hexagonal chromium(III) phosphide [P6$_{3}$/mmc, hexagonal], lattice fixed to that of CrAs
functional: PBEsol
magnetic moment: 1.15 μ_B/atom

orthorhombic Nb$_{2}$CN [Imma, orthorhombic]
functional: PBEsol
remark: doubtful
energy relative to the R-3m ordering: 13.17 meV atom⁻¹

monoclinic ordered SnS$_{0.25}$Se$_{0.5}$Te$_{0.25}$ [Pm, monoclinic]
functional: rev-vdW-DF2
ρ: 5.851 g/cm³
average nearest-neighbour interatomic distance: 2.765 Å
lattice constant a: 4.581 Å
lattice constant b: 4.214 Å
unit cell dimension c: 11.65 Å
conventional unit cell angle β: 90.01 °

B2 CuZn
functional: optB86b-vdW
remark: without LO-TO splitting
maximum zone-center phonon frequency (no LO-TO splitting): 199 1/cm

Mn3S4 [Fd-3m], +1.2% biaxial strain in the (111) plane
functional: PBE
lattice constant a: 10.04 Å
ρ: 3.853 g/cm³
average nearest-neighbour interatomic distance: 2.352 Å
minimum first-shell distance around S: 2.317 Å
distance from sulfur to the furthest atom in its first coordination sphere: 2.431 Å

TiReSe$_{4}$, free-standing 2D crystal
functional: PBE
work function φ: 5.27 eV

CuAu-type Ga$_{0.5}$In$_{0.5}$As, at 1.5 GPa
functional: r²SCAN
lattice constant a: 4.123 Å
unit cell dimension c: 5.880 Å
ρ: 5.556 g/cm³
average nearest-neighbour interatomic distance: 2.499 Å

tetragonal FeBiAsS [P4/nmm, tetragonal]
functional: PBE
formation energy from the elements: 0.10 eV per atom

orthorhombic ordered Mg$_{0.25}$Cd$_{0.75}$S$_{0.5}$Se$_{0.5}$ [Amm2, orthorhombic], (010) plane strained biaxially by +1.2%
functional: PBEsol
distance from selenium to the furthest atom in its first coordination sphere: 2.626 Å
strain perpendicular to the (010) plane: -1.182 %

Ti$_{2}$MoReSeS$_{7}$, free-standing 2D crystal
functional: r²SCAN
theoretical VBM–CBM gap: 0.00 eV

AlBN2 [C2/m]
functional: rev-vdW-DF2
formation energy from the elements: -0.94 eV per atom

HgCdSeTe [R3m]
functional: r²SCAN
average DOS within approximately ±0.2 eV of the Fermi level: 0.435 states/eV per atom
mean Fermi speed: 5.064 10⁵ m/s

tetragonal NbNiSi [P4$_{2}$/mmc, tetragonal]
functional: SevenNet-0 (machine-learned potential)
average volume per atom: 15.5 A^3/atom

rhombohedral MoSn$_{3}$S$_{8}$ [R-3m, rhombohedral], (11-20) plane strained biaxially by -1.2%
functional: PBE
average volume per atom: 23.7 A^3/atom

monoclinic TaCrP$_{8}$ [C2, monoclinic], (001)-plane biaxial strain: +2%, cell clamped out of plane
functional: r²SCAN
average DOS within approximately ±0.2 eV of the Fermi level: 0.252 states/eV per atom

Ga3AlN4 [P3m1]
functional: PBEsol
average volume per atom: 11.5 A^3/atom